Simulation summary

r²SCAN gives Sc2BeSiO6(110) in P21/c a specific surface energy of 0.88 J/m2.
r²SCAN predicts that Ni2CoGe2 in Pmma has a magnetization M of 0.00 μB/atom.
r2SCAN+U predicts that TaNi2O4 in P2/m has a formation energy from the elements of -1.85 eV per atom.
PBEsol+DMFT at 600 K with a fixed double counting predicts that CoSrSi in P4/nmm (double counting: fixed, bands: pbesol, kelvin: 600) has a magnetic-ion share of the DMFT DOS at the gap edge where that share is smaller (0 if gapless or if a wide band sets the gap) of 0.00 %.
r2SCAN+U predicts that CoSnO3 in P63mc has a calculated energy gap of 0.13 eV.
r²SCAN gives Ru3SrSb3 in P63/m an average volume per atom of 23.5 A^3/atom.
r2SCAN+rVV10 predicts that Pd3Ru2Sb5 in C2/m has an average volume per atom of 19.5 A^3/atom.
r²SCAN predicts that NbPO5 (niobium oxide phosphate) in C2/c has an ion-clamped dielectric constant (r²SCAN) of 4.03.
G0W0@HSE06 with spin-orbit coupling gives Sn3Sb2Te6 in R-3m (start: HSE06) an energy margin of the topological classification (G0W0) of 0.21 eV and a signed inversion gap at the G0W0 level (negative when bands are inverted) of 0.21 eV.
r2SCAN+rVV10 gives AgGa4P3Se2 in R-3m a ρ of 5.01 g/cm^3, an E_hull (compound itself excluded from the hull) of 275 meV per atom, a cohesive energy Ec of 3.37 eV per atom and a density of states at the Fermi level of 0.32 per eV per atom.
r²SCAN gives FeZrP in P-62m a ρ of 6.80 g/cm^3, an E_hull (compound itself excluded from the hull) of 22 meV per atom, a cohesive energy Ec of 5.60 eV per atom and a density of states at the Fermi level of 0.33 per eV per atom.
r²SCAN predicts that CaBaS2 in I41/amd has a ρ of 3.53 g/cm^3, an E_hull (compound itself excluded from the hull) of 83 meV per atom and a cohesive energy Ec of 4.87 eV per atom.
r²SCAN gives Cd2Sb2O7 (cadmium pyroantimonate) in Fd-3m a calculated energy gap of 1.26 eV.
HSE predicts that ZrLiON in Pmmn has a calculated smallest direct gap of 2.87 eV and a calculated band gap with SOC of 2.87 eV.
r²SCAN gives Ni3Ba6O11 in Immm a K0 of 95 GPa.
r²SCAN gives Co5MnTa2B2 in P4/mbm a K0 of 252 GPa.
r2SCAN+D4 predicts that La4SbO4I in P-1 has a magnetization M of 0.00 μB/atom.
r²SCAN predicts that SnGaTi in Cmmm (NM calculation) has a formation energy from the elements of -0.09 eV per atom.
r2SCAN+rVV10 predicts that Hf3S5 in I41/a has a formation energy from the elements of -1.79 eV per atom.
r²SCAN gives the (110) surface of Al2IrO6 in P42/mnm a work function φ of 6.92 eV.
r²SCAN gives AgCo3Ru4O12 in Im-3 a calculated energy gap of 0.00 eV.
r2SCAN+rVV10 gives MoYSbO7 in P2/c a ρ of 4.57 g/cm^3, an E_hull (compound itself excluded from the hull) of 44 meV per atom and a cohesive energy Ec of 5.72 eV per atom.
r²SCAN gives Cr2HoSi2 in I4/mmm a formation energy from the elements of -0.57 eV per atom.
r²SCAN gives MnNb3C in P4/nmm an average volume per atom of 14.6 A^3/atom.